Computed values

Compound, Case, Functional, Remark, Isotropic hyperfine parameter a for ³³S [MHz], b(³³S) [A∥ = a + 2b] [MHz]
aluminium nitride, "(Zr_Al–S_N) defect complex, charge -1, spin 1/2, about C1 symmetry, nucleus: S with 3 Al at 2.18 to 2.19 Å and 1 Zr at 2.42 Å, part of the defect, 2.42 Å from the atom with the most spin", r2SCAN on HSE06 geometries, the ground state is unsure; the isotropic part lacks core polarization, -10.1, -0.29